Formula, Symmetry, Functional, Magnetic moment per atom [Bohr magnetons per atom]
Ir₅Si₃, "Cmcm, #63", r2SCAN meta-GGA, 0.00
K₃Sc₃Zr₂O₁₀, "Cm, #8", r²SCAN+rVV10, 0.00
NaB2F7, R-3, r2SCAN meta-GGA, 0.00
KPtAs, "P6₃/mmc, #194", r2SCAN meta-GGA, 0.00